Simulation summary

crystal & symmetry & case & method & remark & net magnetization [μB per atom] \\
\hline
Fe4CoNi & Amm2 & - & DFT-r2SCAN & - & 2.34 \\
rhombohedral CrMoN2 (chromium molybdenum nitride) & R-3m & - & DFT-PBE & not the ground state & 0.68 \\
CrSe2 & P-3m1 & +3% biaxial strain in the (0001) plane, other dimensions held & rev-vdW-DF2 & - & 0.75 \\
Mn2FeO3 & P-3m1 & - & DFT-HSE06 & - & 0.00 \\